First-principles data

[r2SCAN+rVV10] Ba3YbInS6 (No. 167): sizes of spin moments (with spin-orbit coupling, Yb) = 0.68 μB, net spin moment (with spin-orbit coupling) = 0.90 μB per formula unit
[r2SCAN+U] CaFe2AmO6 (P21): sizes of spin moments (with spin-orbit coupling, Fe) = 3.88 μB, sizes of spin moments (with spin-orbit coupling, Am) = 4.45 μB
[r2SCAN+rVV10] GdAuSnTe3 (No. 63): sizes of spin moments (with spin-orbit coupling, Gd) = 7.01 μB
[r2SCAN meta-GGA] Li3Ce2NpS6 (C2/m): sizes of spin moments (with spin-orbit coupling, Ce) = 0.99 μB, sizes of spin moments (with spin-orbit coupling, Np) = 3.45 μB
[r2SCAN meta-GGA] ZrCrPt14 (No. 123): sizes of spin moments (with spin-orbit coupling, Cr) = 3.10 μB
[r2SCAN+rVV10] NiAu2(NH3)2(CN)4 (No. 15): sizes of spin moments (with spin-orbit coupling, Ni) = 1.64 μB
[r2SCAN meta-GGA] VWP2 (No. 26): sizes of spin moments (with spin-orbit coupling, V) = 0.50 μB
[r2SCAN+U] PbMoF5 (C2/c): sizes of spin moments (with spin-orbit coupling, Mo) = 1.71 μB
[r2SCAN meta-GGA] FeHgAsO (P4/nmm): sizes of spin moments (with spin-orbit coupling, Fe) = 3.54 μB
[r2SCAN+rVV10] Rb3CeU2S6 (C2/m): sizes of spin moments (with spin-orbit coupling, Ce) = 1.08 μB, sizes of spin moments (with spin-orbit coupling, U) = 2.41 μB, net spin moment (with spin-orbit coupling) = 6.76 μB per formula unit
[r2SCAN meta-GGA] Tl2Mn2ZrSe4 (No. 12): sizes of spin moments (with spin-orbit coupling, Mn) = 3.90 μB, sizes of spin moments (with spin-orbit coupling, Zr) = 0.62 μB
[r2SCAN+rVV10] SrRhBi2 (P4/nmm): sizes of spin moments (with spin-orbit coupling, Rh) = 0.33 μB, net spin moment (with spin-orbit coupling) = 0.38 μB per formula unit
[r2SCAN+rVV10] K3BiNp2Se6 (No. 12): sizes of spin moments (with spin-orbit coupling, Np) = 3.59 μB
[r2SCAN meta-GGA] Ba2PdAmO6 (No. 225): sizes of spin moments (with spin-orbit coupling, Pd) = 0.18 μB, sizes of spin moments (with spin-orbit coupling, Am) = 4.20 μB, net spin moment (with spin-orbit coupling) = 4.82 μB per formula unit
[r2SCAN meta-GGA] Ta6Cr5Ru (Immm): sizes of spin moments (with spin-orbit coupling, Ta) = 0.20 μB, net spin moment (with spin-orbit coupling) = 3.18 μB per formula unit
[r2SCAN+rVV10] FrGd2CuS4 (Cmcm): sizes of spin moments (with spin-orbit coupling, Gd) = 6.93 μB
[r2SCAN+rVV10] OsCl4F2 (No. 2): sizes of spin moments (with spin-orbit coupling, Os) = 0.85 μB, net spin moment (with spin-orbit coupling) = 1.90 μB per formula unit
[r2SCAN+rVV10] Mn3Te2Se4 (No. 156): sizes of spin moments (with spin-orbit coupling, Mn) = 3.46 μB, sizes of spin moments (with spin-orbit coupling, Te) = 0.21 μB, sizes of spin moments (with spin-orbit coupling, Se) = 0.16 μB, net spin moment (with spin-orbit coupling) = 9.40 μB per formula unit
[r2SCAN+rVV10] TlPuCl6 (No. 148): sizes of spin moments (with spin-orbit coupling, Pu) = 2.98 μB, net spin moment (with spin-orbit coupling) = 2.86 μB per formula unit
[r2SCAN+U] BaPuO4(OH)·H2O (No. 2): sizes of spin moments (with spin-orbit coupling, Pu) = 0.93 μB
[r2SCAN+rVV10] Rb5US5 (No. 12): sizes of spin moments (with spin-orbit coupling, U) = 1.12 μB
[r2SCAN meta-GGA] MnPaTeS2 (No. 11): sizes of spin moments (with spin-orbit coupling, Mn) = 4.19 μB, sizes of spin moments (with spin-orbit coupling, Pa) = 0.70 μB
[r2SCAN+rVV10] FrCrP2S7 (No. 5): sizes of spin moments (with spin-orbit coupling, Cr) = 2.71 μB
[r2SCAN+rVV10] NaPu2Te3 (No. 71): sizes of spin moments (with spin-orbit coupling, Pu) = 5.05 μB, net spin moment (with spin-orbit coupling) = 10.70 μB per formula unit
[r2SCAN+U] LaCo2PaO6 (No. 148): sizes of spin moments (with spin-orbit coupling, Co) = 2.56 μB
[r2SCAN+U] BiCr(PO4)2 (P-3m1): sizes of spin moments (with spin-orbit coupling, Cr) = 2.41 μB
[r2SCAN+U] NiAuF6 (No. 148): sizes of spin moments (with spin-orbit coupling, Ni) = 1.66 μB, sizes of spin moments (with spin-orbit coupling, Au) = 0.37 μB, net spin moment (with spin-orbit coupling) = 1.02 μB per formula unit
[r2SCAN+rVV10] Cs2Pa2PuTe6 (C2/m): sizes of spin moments (with spin-orbit coupling, Pa) = 1.11 μB, sizes of spin moments (with spin-orbit coupling, Pu) = 5.04 μB, net spin moment (with spin-orbit coupling) = 7.69 μB per formula unit
[r2SCAN+rVV10] Na3Sc3NpSe8 (No. 166): sizes of spin moments (with spin-orbit coupling, Np) = 2.87 μB
[r2SCAN+U] Fr2UBr6 (No. 225): sizes of spin moments (with spin-orbit coupling, U) = 1.84 μB, net spin moment (with spin-orbit coupling) = 1.90 μB per formula unit
[r2SCAN+U] NaPbMoF6 (No. 163): sizes of spin moments (with spin-orbit coupling, Mo) = 1.76 μB, net spin moment (with spin-orbit coupling) = 3.00 μB per formula unit
[r2SCAN+rVV10] Rb2PdSnBr6 (Fm-3m): sizes of spin moments (with spin-orbit coupling, Pd) = 0.56 μB